DFT results

| Compound | Case | Method | Remark | Result |
|---|---|---|---|---|
| Pm-3m ZrRu (100)/Pm-3m TiTc (100) interface | - | r²SCAN+rVV10 | - | work of separation W_sep 4.73 J m-2; shortest film–substrate distance 2.37 Å; CPD -0.22 eV |
| P42/mnm TaO2 (110)/P6/mmm MgB2 (10-11) interface | - | r²SCAN+rVV10 | - | work of separation W_sep 1.89 J m-2; shortest film–substrate distance 1.48 Å; CPD -0.10 eV |
| CuZn on GaN (0001) | - | r²SCAN with HSE06 band edges | this method failed its lab check | Schottky barrier Φn 1.20 eV; Schottky barrier Φp 1.95 eV |
| Sb_Si at the NiSi(101)/Si(111) interface | impurity sheet density 1.95×10¹⁴ cm⁻² | hybrid DFT (HSE06) | an idealized interface; the same calculation in r2SCAN failed its lab check | electron Schottky barrier height 0.59 eV; p-type SBH 0.57 eV |
| Fm-3m ThP (100)/R3m GeTe (11-20) interface | - | r²SCAN+rVV10 | this method failed a lab check: work of separation | work of separation W_sep 1.14 J m-2 |
| HfS2/PdSe2 heterobilayer | - | r²SCAN+rVV10 with HSE06 band edges | - | CBM of the top layer relative to the bottom layer -1.081 eV |
| Zn0.6875Cd0.3125S0.375Te0.625/ZnTe on ZnTe(001) | - | HSE06+SOC | - | CBM of the second layer relative to the first layer 0.709 eV; VBM of the first layer relative to the second layer -0.208 eV; calculated Eg(first layer) 1.488 eV; calculated Eg(second layer) 1.989 eV |
| Pm-3m ScRh3 (100)/Pa-3 PdAs2 (100) interface | - | r²SCAN+rVV10 | - | work of separation W_sep 3.24 J m-2; shortest film–substrate distance 2.37 Å; CPD -0.10 eV |
| Pm-3m BaZrO3(100) on Pm-3m RuAl(100) | - | r²SCAN+rVV10 | it rests on a soft mode; this method missed its lab check | film's static dielectric constant along the surface normal 49.0 |
| Pca21 ZrO2 (100) on a P42/nmc HfO2 (001) substrate | - | r²SCAN+rVV10 with HSE06 band edges | - | VBM of the film relative to the substrate 0.11 eV; CBM of the film relative to the substrate -0.70 eV |
| Pm-3m ScAl3(110) on P-1 HfZrO4(101) [baddeleyite (-101)] | - | r²SCAN+rVV10 | this method failed a lab check: work of separation | work of separation W_sep 1.66 J m-2 |
| Fm-3m ZrO2 (111) with a Cmcm Fe3Al2Si4 (001) overlayer | - | r²SCAN+rVV10 with HSE06 band edges | this method failed a lab check: a barrier's change between two metals on one substrate | Schottky barrier Φn 1.21 eV; Schottky barrier Φp 3.78 eV |
| InP/In0.5Al0.1875Ga0.3125As interface on a (110) InP substrate | - | HSE06+SOC | - | CBM of the second layer relative to the first layer -0.106 eV; VBM of the first layer relative to the second layer -0.357 eV; calculated Eg(first layer) 1.384 eV; calculated Eg(second layer) 0.921 eV |
| P-3m1 SrMg2N2 (10-11)/P4/nmm Ba2OTe (001) interface | - | r²SCAN+rVV10 | - | work of separation W_sep 0.39 J m-2; shortest film–substrate distance 3.11 Å; interface dipole 0.19 eV |
| MoxW1−xS2 (x = 0.5)/MoS2 heterobilayer | - | r²SCAN+rVV10 with HSE06 band edges | this method failed a lab check: barrier for holes | VBM of the bottom layer relative to the top layer -0.184 eV |
| GaN with a SixGe1−xO2 (x = 0.7) overlayer | - | r²SCAN with hybrid band edges | a learned potential made the glass; this method failed a lab check: barrier for electrons | CBM of the insulator relative to the semiconductor 2.224 eV |
| I-42d AgGaS2 (110) on a Pnma SrCaGe (001) substrate | - | r²SCAN+rVV10 with HSE06 band edges | - | VBM of the film relative to the substrate -0.89 eV; CBM of the film relative to the substrate 0.53 eV |
| P21/m V2O5 (001) on a P63/mmc MoS2 (0001) substrate | - | r²SCAN+rVV10 with HSE06 band edges | - | VBM of the film relative to the substrate -2.29 eV; CBM of the film relative to the substrate -0.90 eV |
| Pt2Ga3 on InAlAs2 (001) | - | r²SCAN with HSE06 band edges | this method failed its lab check | Schottky barrier Φn 0.60 eV; Schottky barrier Φp 0.76 eV |
| TaRh3 on c-BN(110) | - | r²SCAN with HSE06 band edges | this method failed its lab check | Schottky barrier Φn 2.94 eV; Schottky barrier Φp 2.84 eV |
| film of GaHf on HfO2 | - | DFT (r2SCAN) | a learned potential made the glass; this method failed a lab check: effective work function on HfO₂ | Φm,eff 3.682 eV |
| P-31m PbSb2O6 (11-20) on a R-3 MnTiO3 (0001) substrate | - | r²SCAN+rVV10 with HSE06 band edges | - | VBM of the film relative to the substrate -1.13 eV; CBM of the film relative to the substrate -1.27 eV |
| F-43m GaP(110) on I-42d AgGaS2(110) | - | hybrid DFT (HSE06) | this method missed its lab check | VBM of the film relative to the substrate 0.58 eV; CBM of the film relative to the substrate 0.52 eV |
| Pm-3m HfRu (110)/F-43m CdTe (110) interface | - | r²SCAN+rVV10 | this method failed a lab check: work of separation | work of separation W_sep 1.83 J m-2 |